Simulation summary

crystal, symmetry, case, theory, remark, result
"SiO2(101) (α-cristobalite, 4.9 single silanols/nm²)", -, "band of the C-C stretch of CH3 bonded to C (mixed with the torsion of OH bonded to Si; the lower in wavenumber of 2 such; one mode per cell) at the reacting site after the step O-HfCl3* + tBuOH → O-HfCl2(OtBu)* + HCl (earlier: HfCl4 binds at O-H and loses Cl as HCl), simulation cell of 1.6 nm²", rev-vdW-DF2, not checked against measurements; the product may have lower forms, IR intensity per cell with the field normal to the surface 0.4 km/mol
a single Bi adatom on Ru(0001), -, -, r2SCAN+rVV10, -, "d_min(adatom–Ru) at the saddle point of the lowest-energy hopping path 2.66 Å; transition-state height above the clean surface's topmost atom, for the lowest-barrier hop 2.25 Å; q_Bader at the saddle point of the easiest hop 0.23 e; magnitude of the adatom's Hirshfeld magnetic moment (spin only) at the easiest hop's transition state 0.00 Bohr magnetons"
C_O accompanied by added F near the interface of an a-SiO2 layer on a-InGaZnO4 (model #2), -, "within non-crystalline InGaZnO4, 1.9 Å from interface no. 1", r2SCAN, one site in one model; includes a wider rearrangement of the stack; an unsure charge correction; its depth differs with its charge; not checked against measurements, "binding energy versus interstitial F 7.0 Å into amorphous InGaZnO4, positive if bound, p-type limit with EF at the a-InGaZnO4 VBM 0.98 eV; binding energy of F relative to interstitial F at 7.0 Å into the amorphous InGaZnO4, positive for bound, EF at the a-InGaZnO4 midgap 0.98 eV; fluorine binding energy with respect to interstitial F 7.0 Å into amorphous InGaZnO4 (positive = bound), Fermi level at the conduction-band minimum of amorphous InGaZnO4 0.98 eV"
the reaction SiFN(CH3)2* → SiN(CH3)2* + F* on Si-terminated Mo5Si3(110), -, -, harmonic transition-state theory on RPBE//rev-vdW-DF2, -, "log10 k_fwd (s⁻¹) at 200 °C 5.7; log10 k_fwd (s⁻¹) at 300 °C 6.9; log10 k_fwd (s⁻¹) at 400 °C 7.8; log10 of the reverse rate constant in s⁻¹ at 300 °C, per site at unit coverages 7.9"
overall reaction WBr5(g) + (5/4) N2H4(g) = W(s) + (5/4) N2(g) + 5 HBr(g), -, -, CCSD(T) with measured sublimation enthalpies, -, reaction enthalpy at 298 K -1.03 eV
Al4Sb3As, P-43m, "Br on Sb's site, an ordered alloy", DD-RSH-CAM, "spin-orbit coupling matters here, and is left out", transition level ε(0/2+) measured from the VBM 0.91 eV; transition level ε(0/2+) measured down from the CBM 0.56 eV
"hydroxylated α-Al2O3(0001), with 5.1 terminal OH and 5.1 bridging OH per nm²", -, "reaction O-H* + MgCp2 → O-Mg(C5H5)* + CpH (first ligand exchange), 1.37 nm² cell", rev-vdW-DF2//r2SCAN+rVV10, "r2SCAN+rVV10 missed its lab check on barriers; other bonds change too; the path ends above the lowest product, and the step's own rise may be far lower", "overall Ea (max. rise from any state to a later state, incl. desorption) 0.69 eV"
reaction step RuCl4* + Al(CH3CH(CH2)CH3)2* → RuCl3* + Al(CH3CH(CH2)CH3)2Cl* on RuAl(110) with both Al and Ru in the terminating layer, -, -, rev-vdW-DF2, -, "stretched Ru-Cl bond length in the TS geometry (bond breaking) 3.01 Å; forming Al-Cl bond distance at the TS 2.64 Å; imaginary frequency of the transition state (magnitude, rigid slab) 130 1/cm; net adsorbate charge at the transition state from Bader analysis -1.30 e; E_ZPE(TS) − E_ZPE(IS) -0.02 eV"